With DFT (PBEsol), we obtain for LaNiAs (space group I4₁md, No. 109) a single-crystal elastic constant C33 of 183.9 GPa, a single-crystal elastic constant C44 of 39.72 GPa, a ν (Hill average) of 0.315, an aggregate compressional wave velocity VP of 4.713 km s⁻¹, a S-wave velocity of the polycrystalline material of 2.449 km s⁻¹ and a Debye temperature from elastic wave velocities of 301.2 K.
With DFT (PBEsol), we obtain for CdSnSeTe (space group R3̄m, No. 166) a single-crystal elastic constant C33 of 80.01 GPa, a single-crystal elastic constant C44 of 32.23 GPa, a ν (Hill average) of 0.306, an aggregate compressional wave velocity VP of 3.646 km s⁻¹, a S-wave velocity of the polycrystalline material of 1.929 km s⁻¹ and a Debye temperature from elastic wave velocities of 215.3 K.